Computed values

## lithium zinc germanate [No. 31], neutral point defect Ge_Zn, 32-atom supercell, elemental reference states
PET-OMat-S (machine-learned potential) results
ΔE_f: 1.86 eV

## SrCuSi3 (strontium copper silicide) [No. 107], neutral point defect V_Cu, 25-atom supercell, elemental reference states
PBEsol results
ΔE_f: 1.58 eV

## FeRh4CuGa2 intermetallic [No. 123], neutral point defect V_Rh, 32-atom supercell, elemental reference states
r2SCAN results
ΔE_f: 1.50 eV

## CaMgCu [P31m], neutral Cu vacancy (next to 6 Ca and 3 Mg), 27-atom cell, from the pure elements
PBEsol results
ΔE_f: 0.32 eV

## Sn2Ge5Si5 [No. 115], neutral point defect Cu_i, 48-atom supercell, elemental reference states
r2SCAN results
ΔE_f: 1.63 eV

## MnCo7 intermetallic [No. 225], neutral point defect V_Co (next to 10 Co and 2 Mn), 32-atom cell, Co-rich growth conditions
MACE-MPA-0 (machine-learned potential) results
ΔE_f: 1.69 eV

## Rh3IrGe4 (rhodium iridium germanide) [No. 6], neutral point defect V_Ge (site 4 of 4), 32-atom supercell, elemental reference states
PBEsol results
ΔE_f: 3.43 eV

## CsTcCl6 (cesium technetium chloride) [No. 166], neutral point defect V_Tc, 32-atom supercell, elemental reference states
PET-OMat-S (machine-learned potential) results
ΔE_f: 8.09 eV